DFT results

r²SCAN predicts that Pd5AgBi2 (I4/mmm) has an interband ε2 averaged over 800–2500 nm of 38.
r²SCAN gives Ti4GaAsN2 (P-6m2) a shear modulus of elasticity of 112 GPa, an elastic modulus (E) of 276 GPa, a Poisson ratio of 0.23, a mass density of 5.85 g/cm3, a K of 173 GPa and a universal elastic anisotropy (AU) of 0.16.
r²SCAN gives Tm2In (P63/mmc) a partial DOS of Tm 5d states at EF per eV and Tm atom of 1.23, a partial DOS of In 5s states at EF per eV and In atom of 0.012 and a partial DOS of In 5p states at EF per eV and In atom of 0.24.
r²SCAN predicts that Sc3As2 (Pnma) has a formation energy per atom of -1.31 eV per atom.